DFT-HSE06 gives Ti_Hf in ordered Hf0.5Zr0.5O2 (Pc, no. 7) (net spin 2 μB at charge +2 and 1 μB at charge +1) (remark: the same atoms are lower as another defect; the host also self-traps holes; such energies were too low in their lab check) an E_opt (vertical), hole photoionization to the valence band from charge +2 of 1.74 eV.
HISS gives a Ca_Hf-H_i pair in monoclinic HfO2 (net spin 1 μB at charge 0 and 0 μB at charge -1) (remark: one charge is never the lowest (negative U); the host also self-traps holes; such values missed their lab check) an E_opt (vertical), hole photoionization to the valence band from charge 0 of 2.78 eV.